the aqueous equilibrium [Sr(NH2OH)(H2O)7]²⁺ ⇌ [Sr(NH2OH)(OH)(H2O)6]⁺ + H⁺, ligand, in any protonation state: hydroxylamine
functional: PBE0-D3(BJ)/SMD//B3LYP-D4 with no outer waters and a literature proton hydration energy
remark: the same calculation in ωB97M-V/SMD missed its lab check; the method's mean absolute error on like measurements is 4.1 log units
acidity constant pK_a at 25 °C: 14.1

the aqueous equilibrium [Fe(C3H4N2)2(H2O)4]³⁺ ⇌ [Fe(C3H4N2)2(OH)(H2O)3]²⁺ + H⁺, ligand, in any protonation state: pyrazole
functional: r2SCAN-D4/SMD//B3LYP-D4 with no outer waters and a literature proton hydration energy
remark: the same calculation in ωB97M-V/SMD missed its lab check; the method's mean absolute error on like measurements is 4.0 log units
acidity constant pK_a at 25 °C: -5.9

deprotonation of aqueous [Ru(C3H4N2)2(H2O)4]³⁺ to give [Ru(C3H4N2)2(OH)(H2O)3]²⁺ and H⁺, ligand, in any protonation state: pyrazole
functional: LC-ωPBE-D3(BJ)/SMD//B3LYP-D4 with no outer waters and a literature proton hydration energy
remark: the same calculation in ωB97M-V/SMD missed its lab check; the method's mean absolute error on like measurements is 4.1 log units
acidity constant pK_a at 25 °C: -4.0

deprotonation of aqueous [Co(C2H7NO)(H2O)4]³⁺ to give [Co(C2H6NO)(H2O)4]²⁺ and H⁺, ligand, in any protonation state: ethanolamine
functional: DLPNO-CCSD(T)/CBS//B3LYP-D4 plus ωB97M-V/SMD solvation with no outer waters and a literature proton hydration energy
remark: the same calculation in ωB97M-V/SMD missed its lab check; the method's mean absolute error on like measurements is 4.4 log units
acidity constant pK_a at 25 °C: -7.1

deprotonation of [Zr(C3H3O4)(OH)(H2O)4]²⁺ in water to give [Zr(C3H2O4)(OH)(H2O)4]⁺ and H⁺, ligand, in any protonation state: malonate
functional: ωB97M-V/C-PCM//B3LYP-D4 with no outer waters and a literature proton hydration energy
remark: the same calculation in ωB97M-V/SMD missed its lab check
acidity constant pK_a at 25 °C: -8.7

aqueous equilibrium [Sc(SO4)(H2O)5]⁺ + H2O ⇌ [Sc(SO4)(OH)(H2O)5] + H⁺, ligand, in any protonation state: sulfate
functional: PBE0-D3(BJ)/SMD//B3LYP-D4 with no outer waters and a literature proton hydration energy
remark: the same calculation in ωB97M-V/SMD missed its lab check; the method's mean absolute error on like measurements is 4.1 log units
acidity constant pK_a at 25 °C: 7.6

[Sn(NH3)(H2O)4]²⁺ = [Sn(NH3)(OH)(H2O)2]⁺ + H2O + H⁺ (aqueous)
functional: ωB97M-V/SMD//B3LYP-D4 with no outer waters and a literature proton hydration energy
remark: this method missed its lab check; the method's mean absolute error on like measurements is 4.1 log units
acidity constant pK_a at 25 °C: -2.8
ΔrG° at 25 °C: -16.0 kJ mol⁻¹

the aqueous equilibrium [Pt(C6H5N3)(H2O)3]²⁺ ⇌ [Pt(C6H5N3)(OH)(H2O)2]⁺ + H⁺, ligand, in any protonation state: benzotriazole
functional: ωB97M-V/C-PCM//B3LYP-D4 with no outer waters and a literature proton hydration energy
remark: the same calculation in ωB97M-V/SMD missed its lab check
acidity constant pK_a at 25 °C: -6.4

the aqueous equilibrium [Sn(CH3N5)(OH)(H2O)2]⁺ ⇌ [Sn(CH2N5)(OH)(H2O)2] + H⁺, ligand, in any protonation state: 5-aminotetrazolate
functional: PBE0-D3(BJ)/SMD//B3LYP-D4 with 12 explicit outer waters
remark: the same calculation in ωB97M-V/SMD missed its lab check; the method's mean absolute error on like measurements is 2.2 log units
acidity constant pK_a at 25 °C: 0.9

the aqueous equilibrium [Rh(NH3)(H2O)5]³⁺ ⇌ [Rh(NH3)(OH)(H2O)4]²⁺ + H⁺
functional: PBE0-D3(BJ)/SMD//B3LYP-D4 with no outer waters and a literature proton hydration energy
remark: the same calculation in ωB97M-V/SMD missed its lab check; the method's mean absolute error on like measurements is 4.1 log units
acidity constant pK_a at 25 °C: -2.7

formation of neutral [Au(C2H8N2)(OH)] and H⁺ from the [Au(C2H9N2)(OH)]⁺ cation in water, ligand, in any protonation state: ethylenediamine
functional: DLPNO-CCSD(T)/CBS//B3LYP-D4 plus ωB97M-V/SMD solvation with no outer waters and a literature proton hydration energy
remark: the same calculation in ωB97M-V/SMD missed its lab check; the method's mean absolute error on like measurements is 4.4 log units
acidity constant pK_a at 25 °C: 7.9

the aqueous equilibrium [In(C2HO4)(H2O)5]²⁺ ⇌ [In(C2O4)(H2O)4]⁺ + H2O + H⁺, ligand, in any protonation state: oxalate
functional: ωB97M-V/SMD//B3LYP-D4 with 12 explicit outer waters
remark: this method missed its lab check; the method's mean absolute error on like measurements is 1.6 log units
acidity constant pK_a at 25 °C: -3.5
ΔrG° at 25 °C: -19.8 kJ mol⁻¹